DFT results

InGaZnO4 (amorphous, low density, 4.75 g/cm³), In atom (bonded to 5 O; 3.89 Å from the defect) at interstitial H (charge -1; as H on metal; nearest metals Ga at 1.6 Å, Zn at 2.1 Å, Ga at 3.2 Å, Zn at 3.4 Å and In at 3.7 Å) by LAK on r2SCAN geometries (remark: such values missed their lab check, which had only other elements; a learned potential made the glass; usually not the lowest form at this charge) => C_Q (e²qQ/h) of ¹¹⁵In 284 MHz